Calculated properties

DFT (r2SCAN) gives interstitial Cl in Ti2AlC [P63/mmc, #194] (energetically preferred site, Cl with 2 Ti and 3 Al neighbors) a minimum Cl-Ti distance of 2.29 Å, a minimum Cl-Al distance of 2.39 Å and a distance between the Cl atom and the closest Al site of the perfect lattice of 1.76 Å.